Zn + Ge system (two neutral atoms in free space), zero of energy at infinitely separated atoms, lowest electronic state obtained; scalar-relativistic LDA (remark: not checked against measurements); interaction energy at a separation of 2 Å -0.697 eV; interaction energy at a separation of 2.2 Å -1.246 eV
TiN(111), with a full layer of O in the places of the next N, and H on one O in three, pentakis(dimethylamido)tantalum adsorbed, 0.93 nm² cell; optB88-vdW//r2SCAN+rVV10 (remark: not checked against measurements); energy change on adsorption of the intact molecule (negative if bound) -1.34 eV
F + Br system (two neutral atoms in free space), zero of energy at infinitely separated atoms, lowest electronic state obtained; scalar-relativistic ωB97M-V (remark: not checked against measurements); interaction energy at a separation of 0.45 Å 878.9 eV; interaction energy at a separation of 0.5 Å 650.8 eV; interaction energy at a separation of 0.6 Å 378.0 eV; interaction energy at a separation of 0.7 Å 223.9 eV; interaction energy at a separation of 0.8 Å 129.6 eV; interaction energy at a separation of 0.9 Å 73.55 eV
β-Si₃N₄, hydrogen interstitial (Hᵢ), spin magnetic moments of 0 and 1 μB in charge states +1 and 0, respectively, metastable in charge state 0; HISS + one-dimensional multiphonon theory with HSE06 coupling (remark: one charge is never the lowest (negative U); from an extrapolated curve; other routes probably dominate; near or past the s-wave limit, so it only shows fast capture; such values missed their lab check badly, and real capture can be far faster); direct MPE electron capture cross section at 300 K (initial charge +1) 7.6e-14 cm²
an O vacancy with added N near the interface of amorphous SiO2 on amorphous InGaZnO4, 0.7 Å into the amorphous InGaZnO4 from interface 2; DFT (r2SCAN) (remark: one site in one model; a metastable level in HSE06; the glass itself may hold the carrier; the same calculation in HSE06 missed its lab check); +1/0 CTL referenced to the VBM of amorphous InGaZnO₄ 0.94 eV; 0/-1 CTL referenced to the VBM of amorphous InGaZnO₄ 1.04 eV
reaction Ru(CH2CHCHCH2)(PhEt)(g) + 32 O3(g) → Ru(s) + 12 CO2(g) + 32 O2(g) + 8 H2O(g), PhEt: ethylbenzene; rev-vdW-DF2 (remark: this method missed its lab check, putting depositions too far uphill); ΔE_rxn (electronic) -108.89 eV; ΔrG at 200 °C, pi = 1 bar for every gas -121.50 eV; ΔrG at 300 °C, pi = 1 bar for every gas -124.24 eV; ΔrG at 400 °C, pi = 1 bar for every gas -126.92 eV
monoclinic ZrO₂ [#14], vacancy–carbon complex (V_O–C_O), defect charge 0, O sites with CN = 3 (host O–Zr 2.05–2.16 Å) and CN = 4 (host O–Zr 2.15–2.27 Å); DFT (r2SCAN) (remark: such values missed their lab check); O 1s XPS binding energy shift from the pristine host (initial-state approximation, one atom 3.3 Å away from the defect center) 0.06 eV; O 1s XPS binding energy shift from the pristine host (initial-state approximation, one atom 3.4 Å away from the defect center) 0.14 eV; O 1s XPS binding energy shift from the pristine host (initial-state approximation, one atom 4.0 Å away from the defect center) 0.17 eV; O 1s XPS binding energy shift from the pristine host (initial-state approximation, one atom 4.8 Å away from the defect center) -0.27 eV; O 1s XPS binding energy shift from the pristine host (initial-state approximation, one atom 5.0 Å away from the defect center) 0.36 eV; O 1s XPS binding energy shift from the pristine host (initial-state approximation, one atom 5.1 Å away from the defect center) 0.25 eV
H₃O⁺-assisted cleavage of the Nb–N bond in NbO(OH)₂-NHNbO(OH)₂ (a model cluster for the oxidized niobium nitride surface) by HF in water, pathway with the new ligand coordinating to the metal first, 3 additional explicit waters, preformed etchant complex at 1 mol/L; r2SCAN-D4/SMD//B3LYP-D4 (remark: this method missed its lab check; includes the metal's uptake of water; the metal may hold too few waters; forms with a further bridge, which can be much lower, were left out); complexation free energy at 25 °C (reactant complex minus separated reactants) -64.9 kJ mol⁻¹; Gibbs energy of activation for TS1 measured from the separated reactants (Nb-F formation and H transfer, 25 °C) -55.3 kJ mol⁻¹; G(intermediate) − G(separated reactants) at 25 °C (bond intact, new non-aqua ligand on the metal) -110.4 kJ mol⁻¹; relative free energy of TS2 at 25 °C (Nb-N cleavage, separated reactants taken as zero) -70.1 kJ mol⁻¹; Gibbs free energy of the product complex relative to the separated reactants at 25 °C -171.6 kJ mol⁻¹
Mo(110) (clean surface), reaction OctPO3H2 → C8H18O3P* + H* (by C-H scission; OctPO3H2 = octylphosphonic acid), surface cell area 1.54 nm²; RPBE//r2SCAN+rVV10 (remark: r2SCAN+rVV10 missed its lab check on barriers); ETS − E(separated reactants) 1.10 eV
wurtzite-type AlN with scandium substituted on 41.7% of the cation sites, (0001) thin film under -3% biaxial strain, one quasirandom Al₂₈Sc₂₀N₄₈ supercell; r2SCAN+rVV10; average Born effective charge of Al perpendicular to the c axis 2.64 e; mean c-axis Born effective charge of Al 2.76 e; average Born effective charge of Sc perpendicular to the c axis 3.05 e; mean c-axis Born effective charge of Sc 3.13 e; average Born effective charge of N perpendicular to the c axis -2.81 e; mean c-axis Born effective charge of N -2.92 e
CuAu-ordered GaAlAs₂, lanthanum on the aluminum site (La_Al), ordered alloy; DFT (r2SCAN) (remark: this charge state isn't settled); distance between La and its nearest neighbor As in the 0 charge state 2.77 Å; Δr(La) from the lattice site, q = 0 1.02 Å
HI/NiSi(010), clean surface, Pnma setting (b shortest), molecular adsorbate, areal density 0.89 nm⁻²; vdW-DF2 (remark: not checked against measurements; the thin slab distorts; at best metastable, as a reacted form is lower in r2SCAN+rVV10); energy of adsorption, negative when adsorption is favorable -0.30 eV
gas-phase electron-impact dissociative ionization e + Si(SiH₃)F₂ → Si(SiH₃)F⁺ + F + 2e; PBE0-D3(BJ)//ωB97X-D3(BJ) (remark: not checked against measurements); Eth (thermochemical, 0 K) 13.53 eV
germanium (100)-(2×1) surface with one OH group and one hydrogen atom per dimer and the groups lined up on one side of the row, band of the skeletal bend at Mo bonded to Cl and three O (the higher in wavenumber of 2 such; one mode per cell) at the reacting site after the step O-H* + MoO2Cl2 → O-MoO2Cl* + HCl, 1.3 nm² surface cell; DFT-PBEsol (remark: not checked against measurements; the product may have lower forms); absolute IR intensity A per cell (E-field perpendicular to the surface) 1.1 km/mol
gas-phase dissociative ionization e⁻ + ZnH(hmds) → ZnH + hmds⁺ (rearranged) + 2 e⁻, hmds: bis(trimethylsilyl)amido; B2GP-PLYP-D3(BJ)//ωB97X-D3(BJ) (remark: not checked against measurements); Eth (thermochemical, 0 K) 9.70 eV
adsorption system of CF₃ on hydroxylated HfO₂(1̄11) (monoclinic phase), 2.3 terminal and 2.3 bridging OH nm^-2, molecular adsorbate, areal density 0.76 nm⁻²; r2SCAN+rVV10 (remark: a bond of the surface opens); adsorbate net charge from Bader analysis 0.51 e; vacuum level shift upon adsorption 0.24 eV; adsorbate spin magnetic moment from Hirshfeld partitioning (absolute value) 0.00 Bohr magnetons
Σ51 (117)[1-10] symmetric tilt grain boundary in bcc W; PBEsol + spin-orbit coupling + Landauer transport (remark: the same calculation in r2SCAN missed its lab check); specific resistance (resistance × area) 1.24 fΩ m²; mean electron reflection probability 50.2 %; Landauer conductance per unit area 0.4060 ×10¹⁵ S/m²
acid hydrolysis of the Si–O bond in Si(OH)₃-OTi(OH)₃ (titanium silicate cluster model) with H₃O⁺ in aqueous solution, with 3 extra explicit water molecules and 1 M etchant, via an associative route; B3LYP-D4/C-PCM (remark: this method missed its lab check; the metal has fewer neighbors than in many solids, so may react far more easily than its film; the metal may hold too few waters; forms with a further bridge, which can be much lower, were left out); free energy rise between the two structures that determine the ωB97M-V barrier (25 °C) 58.4 kJ mol⁻¹
a-InGaZnO₄ (low density, 4.75 g/cc), In atom (neighbours O at 2.01, 2.03, 2.07 and 2.10 Å; nearest metal Ga at 3.30 Å; 4.75 Å from the defect) at an O vacancy holding one H (charge 0; as H on metal; the missing O was bonded to 2 In and 1 Ga; nearest metals Ga at 1.7 Å, In at 2.7 Å, Zn at 3.3 Å, Ga at 3.3 Å and In at 3.4 Å); DFT (r2SCAN) (remark: a learned potential made the glass); integrated s spin density within the atom's PAW sphere 0.002 electrons; l = 1 projected spin population in the atom's PAW augmentation sphere 0.000 electrons; d contribution to the atomic spin moment inside the PAW sphere 0.000 electrons
the reaction CF3CHO* → CF3CO* + H* on Rh(211); r2SCAN+rVV10//rev-vdW-DF2 (remark: the same calculation in rev-vdW-DF2 missed its lab check; the slab's lower magnetic state isn't used); forward activation barrier from the adsorbed reactant 0.27 eV; transition-state energy referenced to the vapor-phase reactant -1.61 eV
Si(100)-(2×1) slab with one OH at the same end of every dimer in a row and one H at the opposite end, C atom (bonded to 3 H and N; one of 8 alike) of intact adsorbed Zr(NMe2)4, adsorbed at a surface density of 0.85 × 10¹⁴ per cm²; r2SCAN on r2SCAN+rVV10 geometries (remark: at best metastable, as a reacted form is lower); Bader effective charge of carbon in the ground state 0.51 e; C Bader charge (core-hole state, incl. hole charge) -0.78 e; Bader electrons gained by the adsorbate upon core-hole creation (overestimates the charge transfer) 0.09; highest minus lowest initial-state C 1s core-level shift (CLS) among like atoms 0.29 eV
(0001) face of 4H-SiC with one hydrogen atom bonded to every surface silicon atom, etch step (*C)3SiH + H2O(g) + H2O(g) → (*C)3Si(OH) + H2(g) + H2O(g) (H2O replacing H, with a second H2O as the proton's relay), cell area 0.98 nm²; RPBE//r2SCAN+rVV10 (remark: not checked against measurements; on the hexagonally stacked one of this polytype's two terraces); total adsorption energy of the two co-adsorbed reactants (negative for exothermic adsorption) -0.10 eV; overall reaction energy (isolated reactants to isolated products) -0.61 eV; energy of the adsorbed products relative to the separated reactants -0.67 eV; product desorption energy (total for both gas molecules) 0.06 eV
In-Ga-Zn oxide (amorphous, 5:1:3 metal atomic ratio), In atom (bonded to 5 O; to 6 O without the defect; 3.33 Å from the defect) at an O vacancy holding two H (charge +2; as one H on metal and a hydroxyl; the missing O was bonded to 3 In and 1 Ga; nearest metals Ga at 1.8 Å, In at 2.3 Å, In at 2.3 Å, In at 2.3 Å and In at 3.5 Å); HSE06 on r2SCAN geometries (remark: such values missed their lab check, which had only other elements; a learned potential made the glass); ¹¹⁵In quadrupolar coupling constant C_Q 334 MHz
wurtzite Al0.83Sc0.17N with Ga on 8.33% of the cation sites, stress-free, one quasi-random Al36Sc8Ga4N48 cell, uniform polarization reversal through the layered hexagonal structure; DFT-PBEsol (remark: not checked against measurements); energy barrier to polarisation reversal, ΔEb 139.6 meV per formula unit; end-point energy difference of the switching path (final minus initial) at fixed dopant arrangement 1.3 meV per formula unit
Al-doped polar orthorhombic (Pca2_1) ZrO₂ with Al on 6.25% of cation sites, compensating vacancies on 1.56% and uncompensated vacancies on 3.12% of the O sites, fully relaxed Zr₃₀Al₂O₆₁ supercell, one special quasi-random structure; DFT (r2SCAN) (remark: not checked against measurements); εr^S (static, mean) 26.4; mean electronic dielectric constant 5.38; long-axis (a) static dielectric constant, strain-clamped 21.6; clamped static relative permittivity along b 28.3; low-frequency dielectric constant along [001], the polar axis, at constant strain 29.2
antipolar Pbca phase of HfO₂ with Ca substituted on 3.12% of the cation sites and 1.56% of the O sites vacant for charge compensation, on a (111) polar-phase template at +2% epitaxial strain, in its own energetically favored orientation, one Hf₃₁CaO₆₃ quasirandom configuration; DFT (LDA) (remark: not checked against measurements); shortest lattice parameter of the pseudocubic cell 5.010 Å; intermediate axis length of the pseudocubic unit cell 5.054 Å; longest pseudocubic axis 5.229 Å
α-PdCl2(110), reaction Pd(acac)* + Cl* → Pd vacancy + PdCl(acac)(g) at a top Pd atom (originally bonded to 4 Cl), 1.55 nm² cell; HSE06-D3(BJ)//r2SCAN+rVV10 (remark: not checked against measurements; a state may be metastable); desorption energy of the volatile etch product 3.88 eV
alpha-quartz GeO₂ [#152], oxygen vacancy (V_O), charge +1, spin 1/2, about C1 symmetry, nucleus: O with 2 Ge at 1.74 to 1.77 Å, 1.77 Å from the atom with the most spin, the lower in isotropic coupling's size of 2 such; hybrid DFT (HSE06) (remark: this charge is never the stable one); ¹⁷O A_iso -27.5 MHz; b(¹⁷O) in A∥ = a + 2b -22.2 MHz; ¹⁷O quadrupole coupling constant -6.79 MHz; η_EFG 0.87; ∫(ρ↑ − ρ↓) dV over the atom's Voronoi cell 0.124 electrons; PAW-sphere s spin population of the atom 0.004 electrons
O-deficient antipolar orthorhombic (Pbca) Hf₀.₇₅Zr₀.₂₅O₂ with 1.56% of the O sites vacant, uncompensated, fully relaxed Hf₂₄Zr₈O₆₃ supercell, one special quasi-random structure; DFT-PBEsol (remark: not checked against measurements); shortest lattice parameter of the pseudocubic cell 4.999 Å; intermediate axis length of the pseudocubic unit cell 5.043 Å; longest pseudocubic axis 5.225 Å
Pca2₁ ZrO₂ with 12.5% Al on cation sites and 6.25% F on anion sites, zero pressure, single Zr₂₈Al₄O₆₀F₄ SQS realization, lowest switching path found with all atoms free to move independently, 32 f.u.; r2SCAN+rVV10 (remark: not checked against measurements; the polar phase is strongly distorted; a more distorted form of the stress-free polar phase is lower); energy barrier to polarisation reversal, ΔEb 30.0 meV per formula unit
the gas-phase reaction Ga(NMe2)3 + H2S → Ga(NMe2)2(SH) + HNMe2; ωB97M-V//PBE0-D3(BJ) (remark: not checked against measurements; the reactants first form a complex; the barrier from the reactants' complex may be much higher); ΔH^‡ at 298 K for one step, referenced to isolated reactants -1.1 kJ mol⁻¹; one-step free-energy barrier at T = 298 K and p = 1 bar, measured from the isolated reactants 45 kJ mol⁻¹; one-step free-energy barrier at T = 500 K and p = 1 bar, measured from the isolated reactants 76 kJ mol⁻¹; one-step free-energy barrier at T = 700 K and p = 1 bar, measured from the isolated reactants 107 kJ mol⁻¹
gaseous RuI3, name: ruthenium triiodide; ωB97X-D3(BJ); harmonic vibrational frequency of mode 1 of 6 (ascending order) 36 cm^-1; harmonic vibrational frequency of mode 2 of 6 (ascending order) 48 cm^-1; harmonic vibrational frequency of mode 3 of 6 (ascending order) 54 cm^-1; harmonic vibrational frequency of mode 4 of 6 (ascending order) 177 cm^-1; harmonic vibrational frequency of mode 5 of 6 (ascending order) 267 cm^-1; harmonic vibrational frequency of mode 6 of 6 (ascending order) 300 cm^-1